Simulation summary

Q: What does DFT-PBEsol give for the (111) surface of diamond-cubic Ge (space group Fd-3m) (9.8 Å film, hydrogen-capped)?
A: The theoretical band gap Eg is 0.45 eV.